We ran r2SCAN on Ge$_2$SiN$_4$ [Cc] and found that its conduction-band effective mass is 0.30 m_e.

We ran LDA on TiTa2IrCo8 [Cm] and found that its density of states within about 0.4 eV of the Fermi energy is 1.169 states/eV per atom.

When ordered Hf$_{0.8}$Zr$_{0.2}$N [R$\bar{3}$m] is calculated with PBEsol, the unit-cell edge length a is 3.184 Å, the lattice constant c is 39.02 Å, the D$_{calc}$ is 12.73 g cm⁻³, the avg. NN distance r$_{NN}$ is 2.240 Å, the minimum first-shell distance around N is 2.218 Å and the longest N bond length in the first coordination shell is 2.292 Å.

When ordered AgCl$_{0.6}$I$_{0.4}$ [Immm] ((001) in-plane biaxial strain of +1%) is calculated with PET-OMat-S (machine-learned potential), the volume is 25 Å³ per atom.

When HfSiC$_2$ [Cm] (sheared by +4.5% between the [010] and [100] axes) is calculated with PBEsol, the avg. NN distance r$_{NN}$ is 1.957 Å, the minimum first-shell distance around Hf is 2.104 Å and the longest Hf bond length in the first coordination shell is 2.221 Å.

We ran PBE+D3(BJ) on Ga$_3$Sb$_3$Se$_4$Te$_5$ [Cm] and found that its D$_{calc}$ is 6.361 g cm⁻³, its avg. NN distance r$_{NN}$ is 2.735 Å, its unit-cell edge length a is 19.31 Å, its b is 4.003 Å, its lattice constant c is 13.23 Å and its conventional unit cell angle β is 128.7 °.

When CrBiMoSb$_3$ (chromium bismuth molybdenum antimonide) [Pm] (uniaxial strain ε = -2.4% along [100]) is calculated with PBEsol, the volume is 23 Å³ per atom.

We ran PW91 on Cu3Au-type Pt$_3$Zn (in the Pt$_3$Ag lattice) and found that its ν$_{VRH}$ is 0.353, its polycrystalline P-wave velocity is 3.633 km s⁻¹, its speed of sound (shear waves, polycrystal) is 1.731 km s⁻¹ and its Debye temperature from elastic constants is 229.9 K.

When Gd$_2$TiN$_3$ (gadolinium titanium nitride) [Immm] ((100) in-plane biaxial strain of -2%) is calculated with PBEsol, the net magnetization is 2.3 Bohr magnetons per atom.

When a freestanding sheet of cadmium(II) iodide is calculated with PBEsol (remark: without LO-TO splitting), the highest Γ-point phonon frequency is 147 cm⁻¹.

We ran MACE-MPA-0 (machine-learned potential) on the Ag-Hg compound Ag$_2$Hg [P6/mmm] (in the Ag$_2$Bi lattice) (remark: without LO-TO splitting) and found that its highest Γ-point phonon frequency is 123 cm⁻¹.

We ran HSE06 on a freestanding sheet of ordered GaTe$_{0.5}$Se$_{0.5}$ (+3% uniaxial strain along the shortest lattice vector) (remark: doubtful) and found that its ionization potential (IP) is 6.1 eV.